Simulation summary

α-Al2O3 [R-3c], Hf on Al's site next to interstitial H, charge -2
functional: r2SCAN
remark: such values missed their lab check
initial-state O 1s core-level shift ΔE_B with respect to the perfect crystal for the atom at 1.2 Å from the defect centre: -1.99 eV
initial-state O 1s core-level shift ΔE_B with respect to the perfect crystal for the atom at 2.3 Å from the defect centre: -1.05 eV
initial-state contribution to the O 1s XPS binding-energy shift from the pristine crystal, averaged over 2 atoms 2.6 Å from the defect centre: -1.31 eV
initial-state O 1s core-level shift ΔE_B with respect to the perfect crystal for the atom at 2.8 Å from the defect centre: -1.73 eV
initial-state ΔE_B(O 1s), defective minus perfect crystal, for a single atom 3.0 Å from the defect centre (lower signed value of 2 site types there): -1.50 eV
initial-state ΔE_B(O 1s) w.r.t. perfect crystal (one atom at r = 3.0 Å from defect center, higher-valued of 2 site types at this r): -0.98 eV

monoclinic ZrO₂, Ga–Ge defect pair (Ga_Zr–Ge_Zr), charge state -1
functional: r2SCAN
remark: such values missed their lab check
initial-state O 1s core-level shift ΔE_B with respect to the perfect crystal for the atom at 1.2 Å from the defect centre: -0.18 eV
initial-state ΔE_B(O 1s), defective minus perfect crystal, for a single atom 2.1 Å from the defect centre (lower signed value of 2 site types there): -0.22 eV
initial-state ΔE_B(O 1s) w.r.t. perfect crystal (one atom at r = 2.1 Å from defect center, higher-valued of 2 site types at this r): 0.06 eV
initial-state O 1s core-level shift ΔE_B with respect to the perfect crystal for the atom at 2.4 Å from the defect centre: -0.31 eV
initial-state O 1s core-level shift ΔE_B with respect to the perfect crystal for the atom at 2.7 Å from the defect centre: -0.25 eV
initial-state contribution to the O 1s XPS binding-energy shift from the pristine crystal, averaged over 2 atoms 2.9 Å from the defect centre: -0.25 eV

monoclinic HfO₂ [P2₁/c, #14], Lu–S defect pair (Lu_Hf–S_O), charge state -1, at the O site coordinated by 3 Hf at 2.04–2.14 Å
functional: r2SCAN
remark: such values missed their lab check
initial-state contribution to the O 1s XPS binding-energy shift from the pristine crystal, averaged over 2 atoms 2.2 Å from the defect centre: -0.45 eV
initial-state O 1s core-level shift ΔE_B with respect to the perfect crystal for the atom at 2.3 Å from the defect centre: -0.39 eV
initial-state O 1s core-level shift ΔE_B with respect to the perfect crystal for the atom at 2.6 Å from the defect centre: -0.47 eV
initial-state O 1s core-level shift ΔE_B with respect to the perfect crystal for the atom at 3.0 Å from the defect centre: -0.36 eV
initial-state O 1s core-level shift ΔE_B with respect to the perfect crystal for the atom at 3.3 Å from the defect centre: -0.36 eV
initial-state O 1s core-level shift ΔE_B with respect to the perfect crystal for the atom at 3.4 Å from the defect centre: -0.42 eV

monoclinic Ga₂O₃, Si–Zn defect pair (Si_Ga–Zn_Ga), charge state 0, at the Ga site coordinated by 4 O at 1.84–1.87 Å
functional: r2SCAN
remark: such values missed their lab check
initial-state ΔE_B(O 1s) w.r.t. perfect crystal (one atom at r = 3.0 Å from defect center, higher-valued of 2 site types at this r): 0.53 eV
initial-state O 1s core-level shift ΔE_B with respect to the perfect crystal for the atom at 3.3 Å from the defect centre: -0.70 eV
initial-state O 1s core-level shift ΔE_B with respect to the perfect crystal for the atom at 3.6 Å from the defect centre: 0.00 eV

bixbyite Y₂O₃, Al–Ge defect pair (Al_Y–Ge_Y), +1 charge state, at the Y site coordinated by 6 O (2.28 Å) and the one coordinated by 6 O (2.25–2.33 Å)
functional: r2SCAN
remark: such values missed their lab check
initial-state O 1s core-level shift ΔE_B with respect to the perfect crystal for the atom at 1.4 Å from the defect centre: -0.30 eV
initial-state O 1s core-level shift ΔE_B with respect to the perfect crystal for the atom at 1.6 Å from the defect centre: 0.81 eV
initial-state O 1s core-level shift ΔE_B with respect to the perfect crystal for the atom at 2.5 Å from the defect centre: 0.17 eV
initial-state O 1s core-level shift ΔE_B with respect to the perfect crystal for the atom at 2.7 Å from the defect centre: 1.20 eV
initial-state ΔE_B(O 1s), defective minus perfect crystal, for a single atom 2.8 Å from the defect centre (lower signed value of 2 site types there): 0.08 eV
initial-state ΔE_B(O 1s) w.r.t. perfect crystal (one atom at r = 2.8 Å from defect center, higher-valued of 2 site types at this r): 1.24 eV

HfZrO4 [Pc], La on Hf's site next to Ti on Hf's site, polar orthorhombic phase, Hf and Zr in alternate (001) planes, charge -1
functional: r2SCAN
remark: such values missed their lab check
initial-state contribution to the O 1s XPS binding-energy shift from the pristine crystal, averaged over 2 atoms 3.1 Å from the defect centre: -0.33 eV
initial-state O 1s core-level shift ΔE_B with respect to the perfect crystal for the atom at 3.2 Å from the defect centre: -0.07 eV
initial-state O 1s core-level shift ΔE_B with respect to the perfect crystal for the atom at 3.7 Å from the defect centre: -0.02 eV
initial-state O 1s core-level shift ΔE_B with respect to the perfect crystal for the atom at 3.8 Å from the defect centre: 0.01 eV
initial-state O 1s core-level shift ΔE_B with respect to the perfect crystal for the atom at 3.9 Å from the defect centre: -0.12 eV
initial-state O 1s core-level shift ΔE_B with respect to the perfect crystal for the atom at 4.0 Å from the defect centre: -0.33 eV

bixbyite In₂O₃ [Ia3̄, #206], Ga–N defect pair (Ga_In–N_O), charge state +1, at the In site coordinated by 6 O at 2.13–2.23 Å
functional: r2SCAN
remark: such values missed their lab check
initial-state O 1s core-level shift ΔE_B with respect to the perfect crystal for the atom at 1.8 Å from the defect centre: 1.41 eV
initial-state O 1s core-level shift ΔE_B with respect to the perfect crystal for the atom at 2.4 Å from the defect centre: 0.77 eV
initial-state contribution to the O 1s XPS binding-energy shift from the pristine crystal, averaged over 2 atoms 2.5 Å from the defect centre: 0.31 eV
initial-state O 1s core-level shift ΔE_B with respect to the perfect crystal for the atom at 2.7 Å from the defect centre: 0.80 eV
initial-state O 1s core-level shift ΔE_B with respect to the perfect crystal for the atom at 3.6 Å from the defect centre: 0.61 eV
initial-state contribution to the O 1s XPS binding-energy shift from the pristine crystal, averaged over 2 atoms 3.8 Å from the defect centre: 0.17 eV